Computed values

MS2 run on PtS2 in P-3m1, sheet, 2 layers finished: hole mass (harmonic mean over directions) = 0.524 m_e
PBEsol run on Na3Li5O4 in P-43m (remark: doubtful) finished: hole mass (harmonic mean over directions) = 1.566 m_e